Computed values

LDA run on trigonal ordered MgS0.5Te0.5 (space group P3m1, #156), (11-20)-oriented surface, 6.4 Å slab (remark: doubtful: it includes the strain energy of another functional's geometry) finished: specific surface energy = 0.5 J/m^2
r2SCAN run on trigonal Ti2HfC3 (space group P-3m1, #164), (10-10)-oriented surface, 10.9 Å slab (remark: doubtful: it includes the strain energy of another functional's geometry) finished: specific surface energy = 4.3 J/m^2
PBE+D3 run on trigonal In3PSb2 (space group P3m1, #156), (11-20)-oriented surface, 6.8 Å slab (remark: doubtful: it includes the strain energy of another functional's geometry) finished: specific surface energy = 0.5 J/m^2
PET-OMat-S (machine-learned potential) run on wurtzite CdSe (space group P6_3mc, #186), (10-10)-oriented surface, 14.9 Å slab finished: specific surface energy = 0.2 J/m^2
SevenNet-0 (machine-learned potential) run on tetragonal In4CuAg (space group I422, #97), (100)-oriented surface, 13.8 Å slab finished: specific surface energy = 0.4 J/m^2
PBEsol run on TiO2(B) (space group C2/m, #12), (001)-oriented surface, 19.0 Å slab (remark: doubtful: it includes the strain energy of another functional's geometry) finished: specific surface energy = 0.6 J/m^2 [experimental value: TiO2 (rutile, P42/mnm): mean surface energy 2.2 J/m² (anhydrous surface)]
PBE run on FeB-type TiSi (space group Pnma), (001) surface, 7.5 Å film finished: specific surface energy = 2.4 J/m^2
r2SCAN run on tetragonal ordered Zr0.5Ti0.5O2 (space group I-4m2, #119), (100)-oriented surface, 7.8 Å slab (remark: doubtful: it includes the strain energy of another functional's geometry) finished: specific surface energy = 0.8 J/m^2
PBE run on AgPS3 (space group C2/m), (110) surface, 22.6 Å film finished: specific surface energy = 0.0 J/m^2
LDA run on trigonal Al2GaPAs2 (space group P3m1, #156), (11-20)-oriented surface, 7.9 Å slab (remark: doubtful: it includes the strain energy of another functional's geometry) finished: specific surface energy = 0.9 J/m^2
PET-OMat-S (machine-learned potential) run on rhombohedral ZrCaNP (space group R3m, #160), (11-20)-oriented surface, 7.1 Å slab finished: specific surface energy = 0.9 J/m^2
PBEsol run on rock-salt TiC (space group Fm-3m), (001) surface, 12.9 Å film finished: specific surface energy = 1.9 J/m^2 [experimental value: TiC (Fm-3m): mean surface energy 1.19 J/m² (polycrystal)]
PBE run on Nb2GaC (space group P63/mmc), (10-10) surface, 13.4 Å film (remark: doubtful: it includes the strain energy of another functional's geometry) finished: specific surface energy = 2.7 J/m^2
r2SCAN run on TiAl2 (space group I41/amd), (001) surface, 18.1 Å film (remark: doubtful: it includes the strain energy of another functional's geometry) finished: specific surface energy = 1.7 J/m^2
rigid-ion Morse (force field) run on MgZn3O4 (space group Amm2), (010) surface, 11.9 Å film finished: specific surface energy = 2.8 J/m^2
PBEsol run on monoclinic NiPtV (space group C2/c, #15), (001)-oriented surface, 10.7 Å slab finished: specific surface energy = 2.3 J/m^2
PET-OMAD-S (machine-learned potential) run on trigonal ordered Al0.5Ga0.5P (space group P3m1, #156), (11-20)-oriented surface, 5.8 Å slab finished: specific surface energy = 0.9 J/m^2
PBE run on tetragonal MoGeSi (space group I4mm, #107), (110)-oriented surface, 11.6 Å slab finished: specific surface energy = 1.9 J/m^2
PBEsol run on orthorhombic MoP2 (space group Cmc2_1, #36), (010)-oriented surface, 5.6 Å slab finished: specific surface energy = 1.6 J/m^2
PBEsol run on TiSi2-type TiGe2, (100)-oriented surface, 8.7 Å slab finished: specific surface energy = 1.8 J/m^2
SevenNet-l3i5 (machine-learned potential) run on wurtzite GaP (space group P63mc), (11-20) surface, 5.8 Å film finished: specific surface energy = 0.7 J/m^2 [experimental value: GaP (F-43m): surface energy 2 J/m² (single crystal, (111) face, indentation bend fracture)]
SevenNet-l3i5 (machine-learned potential) run on HfTiSi2 (space group P21/m), (010) surface, 3.7 Å film finished: specific surface energy = 2.0 J/m^2
PBEsol run on cubic NdB6 (space group Pm-3m, #221), (110)-oriented surface, 5.8 Å slab finished: specific surface energy = 3.0 J/m^2
PBE+D3(BJ) run on rhombohedral HgCd2Be2Te5 (space group R3m, #160), (11-20)-oriented surface, 4.3 Å slab (remark: doubtful: it includes the strain energy of another functional's geometry) finished: specific surface energy = 0.4 J/m^2